formula; space group; functional; volume [Å³ per atom]
Ba2ZnAl7; P-4m2; SevenNet-0 (machine-learned potential); 23.7
SnGe5Si2; Cmm2, No. 35; PET-OMAD-S (machine-learned potential); 23.3
Pb3HgSeTe3; Amm2; mBEEF; 34.4
PbSiGe2; C2/m, No. 12; r2SCAN; 26.1